{"formula": "the aqueous cleavage of the Ti-N bond of Ti(OOH)(OH)2-NHTi(OH)3 (a cluster model of titanium nitride in peroxide) by HO2⁻ (keeping its O-O bond)", "case": "3 further explicit waters, etchant at 1 mol/L, a path on which the metal first binds the new group", "xc": "ωB97M-V/SMD//B3LYP-D4", "remark": "this method missed its lab check; includes the metal's uptake of water; the metal may hold too few waters; forms with a further bridge, which can be much lower, were left out", "electronic energy of the fourth intermediate relative to the separated reactants (with the bond whole and a new group other than water on the metal) [kJ/mol]": -192.9, "electronic energy ΔE of transition state 4 (Ti–N bond rupture) referenced to the free reactants [kJ mol⁻¹]": -145.7, "ΔE_elec of the product complex vs. separated reactants [kJ mol⁻¹]": -243.3}
{"formula": "Si nitride Si-N scission by HF (SiF₃-N(SiH₃)₂ cluster, aqueous phase)", "case": "6 added explicit waters, c(etchant) = 1 mol/L, along the associative path", "xc": "ωB97M-V/SMD//B3LYP-D4", "remark": "this method missed its lab check", "IM4 adduct electronic energy relative to the sum of the isolated reactant energies [kJ mol⁻¹]": -107.0, "electronic energy of TS5 (Si–N bond cleavage) relative to the separated reactants [kJ mol⁻¹]": -86.0, "ΔE_elec of the product complex vs. separated reactants [kJ mol⁻¹]": -108.2}